Calculated properties

[PBE] Ag2BrI in Imma, #74: relative energy E_rel (reference: P4/nmm ordering) = -0.807 meV atom⁻¹
[PBE+D3(BJ)] As3GaIn2 in Imm2, #44 (remark: doubtful: it includes the strain energy of another functional's geometry): heat of formation = -0.21 eV/atom